* La4NiIn3 [Pmm2]: HSE06 formation energy -0.5 eV per atom
* CaIrGe2 [R-3m]: PBEsol formation energy -0.5 eV per atom
* Pt-In-Al compound Pt₅InAl₄ [P4/mmm, no. 123]: r2SCAN formation energy -0.9 eV per atom
* Y-Ni-In compound Y₂NiIn [P4/mmm, no. 123]: r2SCAN formation energy -0.5 eV per atom
* Co-Cu compound CoCu₈ [I4/mmm, no. 139]: PET-OMat-S (machine-learned potential) formation energy 0.1 eV per atom
* manganese platinum arsenide (Mn₃PtAs) [P4̄m2, no. 115]: LDA formation energy 0.5 eV per atom
* C1 Hf1 N2 Ti6 Zr2 [Cm, no. 8]: r²SCAN+D3(BJ)-ATM+SOC formation energy -0.9 eV per atom
* SrBePH [P3m1]: PBEsol formation energy -0.8 eV per atom
* Hf3VN4 [Pmmm]: BLYP (remark: doubtful) formation energy -1.5 eV per atom
* S4 Sn1 Te1 [C2/m, no. 12]: LDA formation energy -0.3 eV per atom
* copper silicide (Cu₃Si₂) [R3̄m, no. 166]: MS-PBEl formation energy 0.1 eV per atom
* ScYPtGa [Amm2]: LDA formation energy -1.0 eV per atom
* O6 Sb1 Te1 Tl1 [P312, no. 149]: r2SCAN formation energy -1.2 eV per atom
* Mg3Nb2 [R-3m]: HSE06 formation energy 0.2 eV per atom
* Cd5 S4 Te1 [I4̄m2, no. 119]: SevenNet-0 (machine-learned potential) formation energy -0.6 eV per atom
* Nb-Mo-V compound Nb₃MoV₈ [P4̄m2, no. 115]: PET-OMat-S (machine-learned potential) formation energy -0.1 eV per atom